| compound | symmetry | method | average volume per atom [A^3/atom] |
|---|---|---|---|
| monoclinic Ni2Co2Pd2Si2Ge | Pm, #6 | DFT-PBEsol | 12.1 |
| orthorhombic Cu3Ti | Pmmn, #59 | EAM (force field) | 13.3 |